First-principles data

[GGA-PBEsol] Fe9PtNi2 (space group P4/mmm, no. 123): electronic DOS in a window of about ±0.4 eV centered on the Fermi energy = 1.038 states/eV per atom, spin polarisation near the Fermi level = -44.43 %, maximum site-projected spin moment = 2.679 μ_B
[LDA] Ta4SnSe10 (space group R3m), +1.2% biaxial strain in the (0001) plane: electronic DOS in a window of about ±0.4 eV centered on the Fermi energy = 0.639 states/eV per atom
[GGA-PBE] Ta3VSe8 (space group P3m1): electronic DOS in a window of about ±0.4 eV centered on the Fermi energy = 0.596 states/eV per atom, spin polarisation near the Fermi level = -6.62 %, maximum site-projected spin moment = 1.174 μ_B
[r²SCAN] Ru2Co2NiSi10 (space group R3m, no. 160): electronic DOS in a window of about ±0.4 eV centered on the Fermi energy = 0.314 states/eV per atom
[GGA-PBEsol] SnSi11 (space group C222), -1.5% biaxial strain in the (001) plane: electronic DOS in a window of about ±0.4 eV centered on the Fermi energy = 0.364 states/eV per atom, avg. in-plane stress (+ = tension) = -3.302 GPa
[GGA-PBE] ordered PtGe0.5Si0.5 (space group Pmc21, no. 26), +1.5% uniaxial strain along [010]: electronic DOS in a window of about ±0.4 eV centered on the Fermi energy = 0.257 states/eV per atom
[GFN1-xTB (tight binding)] WNb3S7Se (space group P3m1, no. 156), +1% biaxial strain in the (0001) plane: electronic DOS in a window of about ±0.4 eV centered on the Fermi energy = 0.761 states/eV per atom, strain energy = 1.757 meV per atom, avg. in-plane stress (+ = tension) = 1.470 GPa
[GGA-PBE] IrPtSi2 (space group Pmm2, no. 25): electronic DOS in a window of about ±0.4 eV centered on the Fermi energy = 0.337 states/eV per atom